First-principles data

[r2SCAN meta-GGA] CuAg3Zn2Ge2Se8 in C2: volume per atom = 24.1 Å³/atom
[GGA-PBEsol] TaW2Mo4 in I4mm, tetragonal: volume per atom = 15.7 Å³/atom